Simulation summary

At the ωB97M-V//ωB97X-D3(BJ) level, the gas-phase dissociative ionization e⁻ + GeHMe3 → GeHMe2 + CH3⁺ + 2 e⁻ (remark: not checked against measurements) shows a thermodynamic threshold energy at 0 K of 13.13 eV.
At the one-shot HSE06 on r2SCAN+rVV10 orbitals and geometries level, a vacuum-separated Hf₀.₅Zr₀.₅O₂ (101) slab containing 5 cation planes and constructed from the tetragonal structure (space group P42/nmc) (Miller indices referred to a 3.6 × 3.6 × 5.2 Å cell, alternating Hf and Zr planes, 1 HF adsorbed per 45 Å² cell on each surface) (remark: not checked against measurements; sensitive to the arrangement of H; the k-mesh can miss a band edge) shows an electron affinity from the bulk band edge for the surface with the higher vacuum level of 2.56 eV and an electron affinity χ of the lower-E_vac face, referenced to the bulk conduction band minimum of 2.49 eV.
At the DD-RSH-CAM level, the point defect Crᵢ in ordered Sc₀.₁₂₅Al₀.₈₇₅N (Cm, monoclinic) (chemically ordered alloy) shows a d_min(Cr–N), q = +3 of 1.90 Å, a d_min(Cr–N), q = +2 of 1.99 Å, a d_min(Cr–N), q = +1 of 2.05 Å and a d_min(Cr–N), q = -1 of 1.97 Å.
At the LAK on r2SCAN geometries level, an O atom (bonded to 2 In and 1 Zn; 3.24 Å from the defect) at an O vacancy (charge 0; the missing O was bonded to 1 In, 1 Ga and 1 Zn; nearest metals Ga at 1.6 Å, Zn at 1.7 Å, In at 2.3 Å, In at 3.0 Å and Zn at 3.1 Å) in amorphous In-Ga-Zn-O (In:Ga:Zn = 4:2:3) (remark: such values missed their lab check; a learned potential made the glass) shows a C_Q(¹⁷O) of 5.16 MHz.
According to r2SCAN+rVV10//rev-vdW-DF2, SiCl₂ on Rh(111) with 15.9 preadsorbed Si atoms per nm² (1.01 nm² surface supercell) (remark: the same calculation in rev-vdW-DF2 missed its lab check on clean surfaces; the slab's lower magnetic state isn't used) has an adsorption energy ΔE_ads (exothermic negative) of -2.24 eV and an E_ads − E_ads(clean surface), positive if weaker of 1.77 eV.
At the PBEsol ΔSCF on r2SCAN+rVV10 geometries level, a surface Ru atom (bonded to 6 Al and 4 Ru, and to 2 Cl of the adsorbate; 0.2 Å above the adsorbate-free surface's top heavy atom) beside reacted WCl6 (split into Cl4W (on Al and Ru) and 2 × Cl (on Al and Ru)) on pristine RuAl(110) (coverage 1.00 × 10¹⁴ cm⁻²) (remark: its lab check passed, but had no case like this; other products may be lower) shows a ΔE_B(Ru 3d5/2) relative to the substrate line of 0.20 eV.
According to r2SCAN on r2SCAN+rVV10 geometries, a C atom (in C3H9Si; bonded to 3 H and Si) of the adsorbed product of the step SiHMe3 → SiMe3* + H* on uncovered (110) face of molybdenum (coverage 0.89 × 10¹⁴ cm⁻²) (remark: the product may have lower forms) has a Bader charge on C in the ground state of -0.71 e, a Bader charge on C in the core-hole state, including the charge of the hole of -1.39 e and a screening electrons gained by the adsorbate with the core hole (Bader count, which overstates charge transfer) of 0.53.
At the binary-encounter-Bethe (BEB) theory on Hartree-Fock orbitals with an ωB97M-V threshold level, gaseous RuI(CO)2 (name: dicarbonyliodoruthenium) (remark: not checked against measurements; Hartree-Fock's electronic state may differ from DFT's) shows a total electron impact ionisation cross-section at 70 eV of 14.8 Å², a total electron impact ionisation cross-section at 100 eV of 14.4 Å², a total electron impact ionisation cross-section at 200 eV of 11.6 Å², a total electron impact ionisation cross-section at 500 eV of 6.95 Å² and a total electron impact ionisation cross-section at 1000 eV of 4.25 Å².
According to r2SCAN+SOC, MgRh6P4 (P-6m2) (r2SCAN structure) has a mean Fermi velocity v_F of 3.22 ×10⁵ m/s.
According to HSE06 hybrid DFT, near-interface Sn_Ga plus H in an a-Al₂O₃/a-InGa₃Zn₂O₈ stack (depth in a-InGa₃Zn₂O₈ = 0.7 Å, relative to interface 1) (remark: one site in one model) has a net magnetic moment (spin only) in charge state +1 of 1 μB and a maximum Hirshfeld spin moment on a single atom (Sn), charge state +1 of 0.43 μB.
According to HSE06 hybrid DFT, the point defect Yᵢ in diamond cubic silicon (charge +2, spin 1/2, about C3v symmetry, nucleus: Si with 4 Si at 2.35 Å, 5.99 Å from the atom with the most spin, mean of 3 alike) (remark: the isotropic part lacks core polarization) has a ²⁹Si isotropic hyperfine coupling constant of -16.0 MHz and an anisotropic part b of the silicon-29 hyperfine interaction (where A∥ = a + 2b) of -0.62 MHz.
According to r2SCAN + T-matrix and Boltzmann transport, the point defect Ge_Ga in zinc-blende gallium antimonide (defects of charge +1 at 1 × 10²⁰ cm⁻³, no scattering by free electrons or holes) (remark: this method missed its lab check on dopants that give free carriers; the defect's scattering is probably a little low; the change in the bonds probably reaches beyond the atoms calculated) has an avg. phonon-defect relaxation rate 1/τ_def (f = 0.5 THz) of 0.0026 ns⁻¹, an avg. phonon-defect relaxation rate 1/τ_def (f = 1 THz) of 0.051 ns⁻¹, an avg. phonon-defect relaxation rate 1/τ_def (f = 1.5 THz) of 2.0 ns⁻¹, an avg. phonon-defect relaxation rate 1/τ_def (f = 2 THz) of 6.4 ns⁻¹ and an avg. phonon-defect relaxation rate 1/τ_def (f = 3 THz) of 0.67 ns⁻¹.
According to scalar-relativistic r2SCAN, a single gas-phase pair of neutral Rh and Pb atoms (stationary Rh atom bombarded by Pb at the stated lab energy, classical treatment, repulsive wall only, lowest state found) (remark: not checked against measurements) has an elastic stopping cross section at 301 eV of 761 eV Å², an elastic stopping cross section at 904 eV of 1500 eV Å², an elastic stopping cross section at 3013 eV of 2870 eV Å² and an elastic stopping cross section at 9040 eV of 4840 eV Å².
At the HSE06 ΔSCF on r2SCAN+rVV10 geometries level, an O atom (bonded to H and C, and to Zr of the surface; donating an H bond to O) of intact adsorbed MeOH on OH-terminated m-ZrO₂(1̄11) (4.5 bridging OH nm⁻²) (coverage 0.75 × 10¹⁴ cm⁻²) (remark: not checked against measurements; a bond of the surface opens) shows a chemical shift ΔE_b of the O 1s binding energy relative to O bound to H and C in gaseous methyl alcohol of -1.76 eV.
At the PBE0-D3(BJ)/SMD//B3LYP-D4 with no outer waters level, the aqueous conversion of [Sn(C2H3O2)(OH)3(H2O)2] (distorted octahedral, singlet, ligand bound by 1 carboxyl O) to [Sn(C2H3O2)(OH)3(H2O)] (octahedral, singlet, ligand bound by 2 carboxyl O) (balanced by liquid water; ligand, in any protonation state: acetate) (remark: not checked against measurements) shows a standard Gibbs energy change at 25 °C of -9.8 kJ mol⁻¹.
According to PBEsol on HSE06 geometries, the point defect Gaᵢ in zinc-blende gallium phosphide (charge 0, spin 1/2, about Cs symmetry, nucleus: Ga with 3 P at 2.30 to 2.43 Å and 1 Ga at 2.67 Å, part of the defect and with the most spin) (remark: this charge is never the stable one; the state is in doubt; the isotropic part lacks core polarization) has a ⁶⁹Ga isotropic hyperfine coupling of 1400 MHz and an axial hyperfine coupling constant b of ⁶⁹Ga (with A∥ = a + 2b) of 64.8 MHz.
According to r2SCAN+rVV10 on rescaled r2SCAN geometries, the point defect Oᵢ in TiSi₂ (titanium disilicide) (Fddd, orthorhombic) (p(O₂) = 1 bar, compound formation neglected) (remark: not checked against measurements; beyond the dilute limit, so only a formal value) has a common logarithm of the equilibrium O-to-host atom ratio in solid solution at 100 °C of 10.5, a common logarithm of the equilibrium O-to-host atom ratio in solid solution at 400 °C of 3.8 and a common logarithm of the equilibrium O-to-host atom ratio in solid solution at 800 °C of 0.8.
At the ωB97X-D3(BJ) level, gaseous SbO(OH)⁻ (doublet, anion of: hydroxooxoantimony) shows a harmonic vibrational frequency of mode 1 of 6 (ascending order) of 210 cm-1, a harmonic vibrational frequency of mode 2 of 6 (ascending order) of 324 cm-1, a harmonic vibrational frequency of mode 3 of 6 (ascending order) of 519 cm-1, a harmonic vibrational frequency of mode 4 of 6 (ascending order) of 792 cm-1, a harmonic vibrational frequency of mode 5 of 6 (ascending order) of 881 cm-1 and a harmonic vibrational frequency of mode 6 of 6 (ascending order) of 3833 cm-1.
According to a collision-limit estimate on ωB97M(2)//PBE0-D3(BJ), the gas-phase reaction InMe(NMe2)2 → In(NMe2)2 + Me (remark: not checked against measurements) has a maximum possible log10 k∞ at 200 °C, k∞ in s⁻¹ of -12.0, a maximum possible log10 k∞ at 300 °C, k∞ in s⁻¹ of -6.8 and a maximum possible log10 k∞ at 400 °C, k∞ in s⁻¹ of -3.1.
At the rev-vdW-DF2 level, CNH2 adsorbed on Al/Sc-terminated Al3Sc(111) (remark: this method missed its lab check) shows a ΔE_form with CH₄, NH₃ and H₂ gases as the energy reference of 1.56 eV.
At the r2SCAN meta-GGA level, an SnS-type monolayer of GeSe (at +1% biaxial strain, relaxed from a polar start) (remark: not checked against measurements) shows an in-plane 2D stress along armchair (negative if compressive) of 0.30 N/m and a σ_2D along the zigzag direction (tensile > 0) of 0.60 N/m.
At the HSE06 hybrid DFT level, the point defect Ni_In in wurtzite indium nitride (remark: a charge may not be stable; this method missed its lab check) shows a q_max (stable charge states) of 3 e and a lowest stable net charge of 0.00 e.
At the DD-PBE0 on HSE06 geometries level, a Ge_Si-V_C pair in 4H-silicon carbide (4H polytype, charge -1, spin 1/2, on the hexagonal site of C and the hexagonal site of Si, about C1 symmetry) shows a total spin-up minus spin-down population of the C atoms of 0.31 electrons, a total spin-up minus spin-down population of the Ge atoms of 0.08 electrons and a total spin-up minus spin-down population of the Si atoms of 0.61 electrons.
According to RPBE//rev-vdW-DF2, the reaction H₂* + F* → HF* + H* on Ir(111) (remark: not checked against measurements) has a ΔE_r (each adsorbed species calculated separately) of -0.93 eV.